First-principles data

1. non-crystalline InGaZnO$_4$ formed by cooling at 270 kelvin per picosecond, H atom (of a hydroxyl; nearest O at 0.979 and 1.95 Å; its O has Zn at 2.01 Å (which has 5 O), In at 2.14 Å (5 O)) at an O vacancy holding two H (charge +2; as one H on metal and a hydroxyl; the missing O was bonded to 2 In and 1 Ga; nearest metals Ga at 1.8 Å, In at 2.4 Å, Zn at 2.9 Å, In at 3.0 Å and In at 3.7 Å): DFT-r2SCAN (remark: such values missed their lab check, which had only other elements; a learned potential made the glass) ²H quadrupole coupling constant C_Q 0.252 MHz, quadrupole asymmetry parameter η 0.05